Calculated properties

A 2D sheet of CuP2BiSe6 (space group R-3) (layer count 1) was studied in r²SCAN+D3(BJ) (remark: doubtful), where its ionization potential equals 5.96 eV.

Within r²SCAN, S substituting for Se (next to 5 Ag and 1 Te) in Ag4TeSe5 (space group I4/m) (1 in 15) is found to have a substitution energy of 0.05 eV.

Within LC-ωPBE, a neutral S vacancy in CsCu3S2 (space group P-3m1) (36-atom cell) is found to have a calculated widest gap near the Fermi level of 7.146 eV and a calculated gap between filled and empty levels of 7.146 eV.

Au_{Pd} in WPd12 (space group Im-3) (substituted fraction x = 1/24) was studied in r²SCAN, where its density of states within about 0.4 eV of the Fermi level equals 0.975 states/eV per atom.

Ag_{W} in tungsten diphosphide (WP2) (space group C2/m) (Ag doping level: 10%) was studied in optB88-vdW, where its density of states within about 0.4 eV of the Fermi level equals 0.376 states/eV per atom.

Eu2ZnIn3 (space group Cm) was studied in HSE06, where its net magnetic moment equals 2.35 μB per atom.

Within PBEsol+DMFT, the (110) surface of TiFeCoSn (space group F-43m) (4.2 Å film) is found to have a largest lasting moment of a d shell in the paramagnet of 1.104 μB, a largest instantaneous moment of a d shell of 2.052 μB and a mass enhancement of the quasiparticles of 1.988.

Within SevenNet-l3i5 (machine-learned potential), neutral V_{Pt} (next to 3 Ge, 4 Pt and 2 Si) in Pt6Ge3Si (space group C2/m) (supercell size: 30 atoms, reference: pure elements) is found to have a formation energy of 0.74 eV.